When rutile WO₂ [P4₂/mnm] (biaxial ε_∥ = +0.5%, (100) plane) is calculated with HSE06, the calculated band gap is 0.00 eV. When monoclinic La₄As₂SSe₂ [C2/m] (+2% [010] uniaxial strain) is calculated with HSE06, the calculated band gap is 0.00 eV. When tetragonal tungsten carbide (WC) [P4/nmm] (biaxial ε_∥ = +0.75%, (100) plane) is calculated with r2SCAN, the calculated band gap is 0.00 eV. Experiment gives unstrained WC (P-6m2) a band gap of 0 eV (a metal, no gap). We ran HLE17 on wurtzite-stannite Cu2CdGeS4 [Pmn21] (+1.6% uniaxial strain along [001]) and found that its calculated band gap is 1.25 eV. In the lab, unstrained Cu2CdGeS4 (orthorhombic, Pmn21) shows a band gap of 2.05 eV. When monoclinic InAlTeS₂ [Cm] is calculated with rVV10, the calculated band gap is 0.31 eV. We ran LDA on CO₂-III and found that its calculated band gap is 6.32 eV. When Rb2Al2Se3S [P1] (at 4 GPa) is calculated with r2SCAN, the calculated band gap is 3.61 eV. We ran HSE06 on monoclinic molybdenum tungsten oxide (Mo₃WO₁₂) [Cm] (biaxial ε_∥ = +2%, (001) plane) and found that its calculated band gap is 3.30 eV. We ran PBEsol on CdSnP₂ chalcopyrite (biaxial ε_∥ = +3%, (001) plane) (remark: doubtful: the gap is so narrow that the bands may be crossed or inverted) and found that its calculated band gap is 0.14 eV. Experimentally, unstrained CdSnP2 (chalcopyrite, I-42d) has a band gap of 1.16 eV. We ran PBEsol on NiPd4In [Cmmm] (at 1.5 GPa) and found that its calculated band gap is 0.00 eV. We ran r2SCAN on K2NiF4-type Ca2SiO4 [I4/mmm] (at 16 GPa) and found that its calculated band gap is 4.83 eV. When tetragonal HfTa₃Nb₂Ru₆ intermetallic [P4mm] is calculated with HISS, the calculated band gap is 0.00 eV. When orthorhombic palladium germanide (PdGe₂) [Cmce] (+1.5% [001] uniaxial strain) is calculated with PBEsol, the calculated band gap is 0.00 eV. When monoclinic Li₂GeTe₃ [Cm] (atomic ordering with Imm2 symmetry) is calculated with r2SCAN, the calculated band gap is 0.17 eV. When tetragonal MoCu₂ intermetallic [I4/mmm] is calculated with PBEsol+DMFT, the calculated band gap is 0.00 eV. We ran SCAN on rhombohedral lead cadmium tin telluride (Pb₃CdSnTe₅) [R3m] and found that its calculated band gap is 0.40 eV. When orthorhombic Li₂HgGeS₂Se₂ [Fmm2] (same cell size and shape as Li₂HgSiS₂Se₂) is calculated with HSE06, the calculated band gap is 2.23 eV. When tetragonal francium lithium mercury sulfide (FrLiHgS₂) [I-4m2] (same cell size and shape as FrLiHgSe₂) is calculated with r2SCAN0, the calculated band gap is 2.68 eV. We ran r2SCAN on monoclinic GaIn₄AsSb₄ [Cm] and found that its calculated band gap is 0.00 eV. When monoclinic tin platinum sulfide (SnPtS₄) [C2/m] is calculated with M05-2X, the calculated band gap is 3.97 eV. When triclinic C₈H₆F₃NO [P-1] is calculated with rVV10, the calculated band gap is 3.38 eV. We ran PBEsol on SrPd5Ga2 [Immm] (+1.2% biaxial strain in the (100) plane) and found that its calculated band gap is 0.00 eV. When Pb4H6Cl10Si4 [P-1] (at 1.5 GPa) is calculated with HSE06+D3, the calculated band gap is 2.92 eV. When 6R-TaSe₂ (at 1.5 gigapascals) is calculated with HSE06+D3(BJ), the calculated band gap is 0.00 eV. Experimentally, TaSe2 (phase not stated) at ambient pressure has a band gap of 0 eV (a metal, no gap).